We ran PET-OMat-S (machine-learned potential) on Sc6Te3SeS2 (C2/m) and found that its ΔH_f is -1.47 eV/atom.
When Ba3 Nb1 O9 Ta1 Ti1 (#156) is calculated with HSE06 (remark: doubtful: it includes the strain energy of another functional's geometry), the ΔH_f is -3.09 eV/atom.